AuCuNi2Zn4 (space group No. 166) was studied in r2SCAN meta-GGA, where its volume equals 12.8 Å³/atom.
Within r2SCAN meta-GGA, Cr2MoNi9 (space group No. 123) is found to have a magnetisation of 0.54 T and a spin polarisation at Fermi level of 88 %.